At the HISS level, V_O defect in the interface region of a-ZrO₂ on a-Al₂O₃ (site in the amorphous ZrO₂ film, 5.4 Å off interface 1, CN = 3 (Zr)) (remark: one site in one model; a metastable level in HSE06; the glass itself may hold the carrier; a lower structure may be missing; the same calculation in HSE06 missed its lab check) shows an E(+2/+1) − E_V, with E_V of amorphous ZrO₂ of 4.86 eV.
At the HSE06 level, interstitial H near the interface of amorphous ZrO2 on amorphous SiO2 (0.8 Å into the amorphous SiO2 from interface 1, bonded to 1 O at charge +1, bonded to 1 Zr at charge -1) (remark: one site in one model; includes a wider rearrangement of the stack; not converged with the cell's size; its depth differs with its charge; this method missed its lab check) shows an E(+1/-1) − E_V, with E_V of amorphous ZrO₂ of 3.65 eV, an E_c − E(+1/-1), amorphous ZrO₂ of 1.41 eV, an E(+1/-1) − E_V, with E_V of amorphous SiO₂ of 4.43 eV and an E_c − E(+1/-1), amorphous SiO₂ of 3.05 eV.